Calculated properties

compound, symmetry, case, functional, result
AlScMgTe4, I-4, under uniaxial strain of +1% in the [110] direction, r²SCANh, calculated E_g 2.23 eV
WTiCSi, R3m, (0001) in-plane biaxial strain of +2.4%, PBEsol+DMFT, highest long-lived on-site d-electron moment in the paramagnetic (PM) phase 0.087 μB; largest instantaneous d-electron local moment 1.567 μB; quasiparticle mass enhancement 1.062
NbSi2O6, P-31m, -, WC, DOS near E_F (about ±0.2 eV) 0.595 states/eV per atom
elpasolite GaKCs2F6, -, under uniaxial strain of +1% in the [001] direction, PET-OMat-S+D3(BJ) (machine-learned potential), E_strain 0.334 meV atom⁻¹; uniaxial stress (tension positive) 0.560 GPa